DFT results

crystal & system & theory & outward displacement of the outermost Pt atoms relative to the slab centre [angstrom] \\
\hline
cubic Laves phase CaPt$_{2}$ & (100)-oriented surface, terminated by a half-occupied layer of Pt over Ca & r²SCAN & -0.18 \\